{"compound": "SiO2(101) (α-cristobalite, 4.9 single silanols/nm²)", "system": "reaction O-H* + SnMe4 → O-SnMe3* + CH4 (first ligand exchange), simulation cell of area 1.63 nm²", "method": "r²SCAN+rVV10", "zero-point energy correction to the activation barrier from the adsorbed state [eV]": -0.09, "zero-point energy of the transition state relative to that of the isolated reactants [eV]": -0.09, "ZPE correction to the pre-reaction adsorption energy [eV]": 0.00, "zero-point contribution to the reaction energy, with reactants and products each at infinite separation [eV]": -0.04}
{"compound": "fluorinated monoclinic ZrO2(-111) surface at a F coverage of 18.0 nm⁻²", "system": "ligand transfer F* + SOCl2 → Cl* + SOFCl, which hands Cl to a top Zr atom (originally bonded to 5 F and 3 O), cell area 1.33 nm²", "method": "r²SCAN+rVV10", "remark": "the saddle covers only part of the step; the saddle may be that of another motion; the starting site has a lower form; the surface is metastable, as it has a lower form", "zero-point correction to the activation barrier from the adsorbed state [eV]": 0.00, "zero-point correction to the apparent activation barrier, measured from the separated reactants [eV]": 0.03}